[r²SCAN with HSE06 band edges] Ba4Hf3O10 in I4/mmm, vanadium atom occupying a Hf lattice site, Wyckoff position 4e (0, 0, 0.14), at the chemical potential limit most favorable to the defect: defect formation energy at mid-gap = 0.56 eV
[r²SCAN with HSE06 band edges] anti-bixbyite magnesium nitride, vanadium atom occupying a Mg lattice site, Δμ at the growth limit of lowest defect ΔH_f (remark: further charges may be stable): defect formation energy at mid-gap = -0.44 eV
[r²SCAN with HSE06 band edges] Ba3Bi2(PO4)4 in C2/c, La(Ba) center, Wyckoff position 4e (0, 0.05, 0.25), at the chemical potential limit most favorable to the defect: defect formation energy at mid-gap = -0.01 eV
[r²SCAN with HSE06 band edges] fergusonite yttrium niobate, Ti(Nb) center, Δμ at the growth limit of lowest defect ΔH_f: defect formation energy at mid-gap = 0.02 eV